{"compound": "amorphous In-Ga oxide (In:Ga = 1:5)", "system": "In atom (with a share of the trapped electrons; neighbours O at 2.10, 2.19, 2.23 and 2.28 Å; nearest metal Ga at 2.62 Å; 4.56 Å from the defect) at interstitial H (charge -1; as a hydroxyl; nearest metals Ga at 2.5 Å, Ga at 2.5 Å, Ga at 2.6 Å, Ga at 2.6 Å and Ga at 3.0 Å)", "method": "LAK ΔSCF on r2SCAN geometries", "remark": "not checked against measurements; a learned potential made the glass; metals trap two of the electrons, and in HSE06 such forms are almost never as stable as charge +1; without the cell's charged background, about 0.2 eV higher per unit of positive charge", "In 3d BE shift vs. mean In BE of the defect-free film [eV]": -0.80}
{"compound": "amorphous In-Ga-Zn oxide (In:Ga:Zn = 1:1:4)", "system": "In atom (with a share of the trapped electrons; neighbours O at 2.08 and 2.13 Å; nearest metal Zn at 2.86 Å; 3.28 Å from the defect) at interstitial H (charge -1; as a hydroxyl; nearest metals Ga at 2.5 Å, Zn at 2.6 Å, Zn at 2.6 Å, Zn at 2.9 Å and Ga at 2.9 Å)", "method": "LAK ΔSCF on r2SCAN geometries", "remark": "not checked against measurements; a learned potential made the glass; it may ionize in a larger cell; metals trap two of the electrons, and in HSE06 such forms are almost never as stable as charge +1; without the cell's charged background, about 0.2 eV higher per unit of positive charge", "In 3d BE shift vs. mean In BE of the defect-free film [eV]": -0.73}
{"compound": "amorphous HfO2 on amorphous InGa3Zn2O8", "system": "In atom (bonded to 3 O at 2.08 to 2.15 Å and 1 N at 2.17 Å; bonded to the added N; 6.0 Å into the amorphous InGa3Zn2O8 from the other interface) at N on O's site with added H (charge 0; 4.9 Å into the amorphous InGa3Zn2O8 from the interface) in a stack", "method": "HSE06 ΔSCF", "remark": "atoms' shifts narrowly missed their lab check; one small model of the interface; includes a wider rearrangement of the stack", "In 3d BE shift (reference: mean peak position inside the amorphous InGa₃Zn₂O₈, defect absent) [eV]": 0.04}
{"compound": "amorphous In-Ga-Zn-O (In:Ga:Zn = 2:3:1)", "system": "In atom (neighbours O at 2.08, 2.09, 2.11, 2.16 and 2.29 Å; nearest metal Ga at 3.00 Å; 2.31 Å from the defect) at an O vacancy (charge +2; the missing O was bonded to 2 In and 2 Ga; nearest metals Ga at 2.1 Å, In at 2.3 Å, Ga at 2.4 Å, In at 2.7 Å and Ga at 3.3 Å)", "method": "HSE06 ΔSCF on r2SCAN geometries", "remark": "not checked against measurements; a learned potential made the glass; without the cell's charged background, about 0.2 eV higher per unit of positive charge", "In 3d BE shift vs. mean In BE of the defect-free film [eV]": 0.49}
{"compound": "a-InZnO (In:Zn = 2:1)", "system": "In atom (with a share of the trapped electrons; neighbours O at 2.11, 2.13 and 2.25 Å; nearest metal In at 2.80 Å; 1.73 Å from the defect) at an O vacancy (charge 0; the missing O was bonded to 3 In; nearest metals In at 1.7 Å, In at 2.3 Å, In at 2.5 Å, In at 3.0 Å and In at 3.2 Å)", "method": "HSE06 ΔSCF on r2SCAN geometries", "remark": "not checked against measurements; a learned potential made the glass; the structure isn't a minimum in HSE06", "In 3d BE shift vs. mean In BE of the defect-free film [eV]": -0.06}
{"compound": "amorphous In-Ga-Zn oxide (In:Ga:Zn = 2:1:3)", "system": "In atom (with a share of the trapped electrons; neighbours O at 2.15, 2.19, 2.24 and 2.24 Å; nearest metal Ga at 2.66 Å; 4.97 Å from the defect) at interstitial H (charge -1; as a hydroxyl; nearest metals Zn at 2.4 Å, Ga at 2.4 Å, In at 2.6 Å, In at 2.8 Å and Zn at 3.0 Å)", "method": "r2SCAN ΔSCF", "remark": "not checked against measurements; a learned potential made the glass; metals trap two of the electrons, and in HSE06 such forms are almost never as stable as charge +1; without the cell's charged background, about 0.2 eV higher per unit of positive charge", "In 3d BE shift vs. mean In BE of the defect-free film [eV]": -0.30}
{"compound": "amorphous In-Ga-Zn-O (In:Ga:Zn = 3:1:1)", "system": "In atom (with a share of the trapped electrons; neighbours O at 2.08, 2.26 and 2.45 Å; H at 2.03 Å; nearest metal Ga at 2.71 Å; 1.5 Å from the defect) at an O vacancy with one H 2.7 Å away (charge -1; as H on metal; the missing O was bonded to 2 In and 1 Ga; the metals nearest to the vacant site are In at 1.5 Å, Ga at 1.7 Å, In at 2.9 Å, Zn at 3.2 Å and In at 3.3 Å)", "method": "r2SCAN ΔSCF", "remark": "not checked against measurements; a learned potential made the glass; metals trap two of the electrons, and in HSE06 such forms are almost never as stable as charge +1; includes a lasting rearrangement of the glass; without the cell's charged background, about 0.2 eV higher per unit of positive charge", "In 3d BE shift vs. mean In BE of the defect-free film [eV]": -0.07}
{"compound": "a-InGaO (In:Ga = 2:1)", "system": "In atom (with a share of the trapped electrons; neighbours O at 2.07, 2.17, 2.21 and 2.59 Å; nearest metal In at 2.76 Å; 4.67 Å from the defect) at interstitial H (charge -1; as a hydroxyl; nearest metals Ga at 2.5 Å, In at 2.5 Å, In at 2.9 Å, In at 2.9 Å and Ga at 2.9 Å)", "method": "HSE06 ΔSCF on r2SCAN geometries", "remark": "not checked against measurements; a learned potential made the glass; metals trap two of the electrons, and in HSE06 such forms are almost never as stable as charge +1; includes a lasting rearrangement of the glass; without the cell's charged background, about 0.2 eV higher per unit of positive charge", "In 3d BE shift vs. mean In BE of the defect-free film [eV]": -0.42}
{"compound": "a-InGaO (In:Ga = 3:1)", "system": "In atom (neighbours O at 2.01, 2.12, 2.16 and 2.23 Å; H at 1.84 Å; nearest metal In at 3.29 Å; 1.84 Å from the defect) at an O vacancy holding two H (charge 0; as two H on metals; the missing O was bonded to 4 In; nearest metals In at 2.2 Å, In at 2.2 Å, In at 2.2 Å, In at 2.4 Å and In at 3.7 Å)", "method": "r2SCAN ΔSCF", "remark": "not checked against measurements; a learned potential made the glass", "In 3d BE shift vs. mean In BE of the defect-free film [eV]": 0.09}
{"compound": "a-InZnO (In:Zn = 1:1)", "system": "nearest metal to an H on metal at an O vacancy holding one H (charge -1; with two electrons trapped on metals)", "method": "LAK ΔSCF on r2SCAN geometries", "remark": "not checked against measurements; a learned potential made the glass; without the cell's charged background, about 0.2 eV higher per unit of positive charge; most sites may ionize in a larger cell; some sites aren't minima in HSE06; most sites are probably less stable than at charge +1", "average In 3d binding energy shift for 5 sites occupied by In, with respect to the In average in the defect-free film [eV]": 0.01, "min. ΔBE(In 3d) (5 In sites, vs. mean In BE of the defect-free film) [eV]": -0.29, "In 3d BE shift vs. the defect-free film's In mean (highest of 5 sites occupied by In) [eV]": 0.51, "average Zn 2p binding energy shift for 12 sites occupied by Zn, with respect to the Zn average in the defect-free film [eV]": 0.14, "min. ΔBE(Zn 2p) (12 Zn sites, vs. mean Zn BE of the defect-free film) [eV]": -0.44, "Zn 2p BE shift vs. the defect-free film's Zn mean (highest of 12 sites occupied by Zn) [eV]": 0.61}
{"compound": "amorphous In-Ga-Zn oxide (In:Ga:Zn = 5:1:3)", "system": "metal with a share of the trapped electrons at an O vacancy (charge 0)", "method": "r2SCAN ΔSCF", "remark": "not checked against measurements; a learned potential made the glass; some sites may ionize in a larger cell; some sites aren't minima in HSE06", "mean In 3d binding energy of the 9 sites bound to 5 O minus that of all In atoms in the defect-free film [eV]": -0.35, "average Zn 2p binding energy shift for 8 sites occupied by Zn, with respect to the Zn average in the defect-free film [eV]": 0.09, "min. ΔBE(Zn 2p) (8 Zn sites, vs. mean Zn BE of the defect-free film) [eV]": -0.15, "Zn 2p BE shift vs. the defect-free film's Zn mean (highest of 8 sites occupied by Zn) [eV]": 0.48, "1σ of the Zn 2p CLS (N = 8 sites with Zn as that atom) [eV]": 0.20}
{"compound": "a-InZnO (In:Zn = 5:1)", "system": "In atom (neighbours O at 2.06, 2.18 and 2.18 Å; H at 1.71 Å; nearest metal In at 3.39 Å; 1.71 Å from the defect) at interstitial H (charge -1; as H on metal; nearest metals In at 1.7 Å, In at 2.5 Å, In at 3.1 Å, In at 3.3 Å and In at 3.4 Å)", "method": "HSE06 ΔSCF on r2SCAN geometries", "remark": "not checked against measurements; a learned potential made the glass; usually not the lowest form at this charge; includes a lasting rearrangement of the glass; without the cell's charged background, about 0.2 eV higher per unit of positive charge", "In 3d BE shift vs. mean In BE of the defect-free film [eV]": -0.07}
{"compound": "a-InZnO (In:Zn = 1:5)", "system": "In atom (with a share of the trapped electrons; neighbours O at 2.19, 2.22, 2.23 and 2.23 Å; nearest metal Zn at 3.05 Å; 2.12 Å from the defect) at an O vacancy (charge 0; the missing O was bonded to 1 In and 3 Zn; nearest metals In at 2.1 Å, Zn at 2.2 Å, Zn at 2.5 Å, Zn at 2.7 Å and Zn at 3.1 Å)", "method": "r2SCAN ΔSCF", "remark": "not checked against measurements; a learned potential made the glass; it may ionize in a larger cell", "In 3d BE shift vs. mean In BE of the defect-free film [eV]": -0.97}
{"compound": "amorphous In-Ga-Zn-O (In:Ga:Zn = 2:1:1)", "system": "In atom (with a share of the trapped electrons; neighbours O at 2.11, 2.16, 2.27 and 2.48 Å; nearest metal In at 2.82 Å; 3.01 Å from the defect) at an O vacancy (charge 0; the missing O was bonded to 2 In, 1 Ga and 1 Zn; nearest metals Ga at 2.2 Å, Zn at 2.2 Å, In at 2.3 Å, In at 2.6 Å and In at 3.0 Å)", "method": "LAK ΔSCF on r2SCAN geometries", "remark": "not checked against measurements; a learned potential made the glass; includes a lasting rearrangement of the glass", "In 3d BE shift vs. mean In BE of the defect-free film [eV]": -0.50}
{"compound": "amorphous In-Ga-Zn-O (In:Ga:Zn = 10:1:1)", "system": "In atom (neighbours O at 2.11, 2.17, 2.20 and 2.26 Å; H at 1.92 Å; nearest metal In at 3.16 Å; 1.92 Å from the defect) at interstitial H (charge -1; as H on metal; nearest metals In at 1.9 Å, In at 2.0 Å, Zn at 2.5 Å, In at 3.0 Å and In at 3.6 Å)", "method": "r2SCAN ΔSCF", "remark": "not checked against measurements; a learned potential made the glass; usually not the lowest form at this charge; without the cell's charged background, about 0.2 eV higher per unit of positive charge", "In 3d BE shift vs. mean In BE of the defect-free film [eV]": 0.25}
{"compound": "amorphous In-Ga-Zn-O (In:Ga:Zn = 4:1:1)", "system": "In atom (with a share of the trapped electrons; neighbours O at 2.05, 2.19, 2.28 and 2.47 Å; nearest metal In at 2.89 Å; 5.79 Å from the defect) at interstitial H (charge -1; as a hydroxyl; nearest metals In at 2.6 Å, In at 2.7 Å, In at 2.8 Å, Zn at 3.2 Å and In at 3.2 Å)", "method": "LAK ΔSCF on r2SCAN geometries", "remark": "not checked against measurements; a learned potential made the glass; it may ionize in a larger cell; metals trap two of the electrons, and in HSE06 such forms are almost never as stable as charge +1; without the cell's charged background, about 0.2 eV higher per unit of positive charge", "In 3d BE shift vs. mean In BE of the defect-free film [eV]": -0.72}